Simulation summary

[r²SCAN] V7Ir (No. 139): DOS within ~0.2 eV of EF = 0.882 states/eV per atom
[rev-vdW-DF2] 1T-tantalum(IV) selenide, +1% uniaxial strain parallel to [1-100]: DOS within ~0.2 eV of EF = 0.541 states/eV per atom, mean magnitude of the group velocity on the Fermi surface = 5.038 10⁵ m/s, strain energy = 0.940 meV atom⁻¹, stress along the uniaxial loading direction (positive for tension) = 1.272 GPa